Calculated properties

DFT (r2SCAN) predicts that Ba3Ag2Ge3 (Cmcm) has a worst-axis ρ0λ of 62.7 ×10⁻¹⁶ Ω m² and a current spin polarization of -10 %.
DFT (r2SCAN) predicts that intermetallic TaGa2Al (#139) has a worst-axis ρ0λ of 73.1 ×10⁻¹⁶ Ω m².
DFT (r2SCAN) predicts that intermetallic Rh2TaAl (#139) has a worst-axis ρ0λ of 29.1 ×10⁻¹⁶ Ω m².
r2SCAN+rVV10 gives Fe2VSe4 (Cm) a worst-axis ρ0λ of 558 ×10⁻¹⁶ Ω m².
DFT (r2SCAN) predicts that intermetallic BaLaPd2Ga2 (#164) has a worst-axis ρ0λ of 21.5 ×10⁻¹⁶ Ω m².
DFT (r2SCAN) predicts that the calcium palladium germanide CaPd2Ge (#63) has a worst-axis ρ0λ of 57.7 ×10⁻¹⁶ Ω m².
DFT (r2SCAN) predicts that the magnesium palladium gold antimonide Mg2Pd4AuSb (#166) has a worst-axis ρ0λ of 17.4 ×10⁻¹⁶ Ω m².
DFT (r2SCAN) predicts that LuRhIn5 (P4/mmm) has a worst-axis ρ0λ of 23.0 ×10⁻¹⁶ Ω m².
DFT (r2SCAN) predicts that TiZrCS (#187) has a worst-axis ρ0λ of 57.1 ×10⁻¹⁶ Ω m².
DFT (r2SCAN) predicts that intermetallic Zr5W (#8) has a worst-axis ρ0λ of 15.9 ×10⁻¹⁶ Ω m².
DFT (r2SCAN) predicts that intermetallic Sc3Pt4Ga4 (#71) has a worst-axis ρ0λ of 24.2 ×10⁻¹⁶ Ω m².
DFT (r2SCAN) predicts that the rhodium zinc tin germanide Rh4Zn2SnGe (#123) has a worst-axis ρ0λ of 17.4 ×10⁻¹⁶ Ω m².
DFT (r2SCAN) gives Ti5Co6Ga (Immm) a worst-axis ρ0λ of 28.5 ×10⁻¹⁶ Ω m² and a current spin polarization of 85 %.
r2SCAN+rVV10 gives C8H4Cl2CuN2S4 (C2/m) a worst-axis ρ0λ of 525 ×10⁻¹⁶ Ω m² and a current spin polarization of -71 %.
DFT (r2SCAN) predicts that the scandium iron silicide Sc3Fe2Si3 (#63) has a worst-axis ρ0λ of 173 ×10⁻¹⁶ Ω m².
DFT (r2SCAN) predicts that intermetallic Sc3Au4Zn2Ga2 (#164) has a worst-axis ρ0λ of 19.7 ×10⁻¹⁶ Ω m².